compound  space group  functional  theoretical E_g^dir [eV]
In2AlN3  P3m1  SCAN  0.630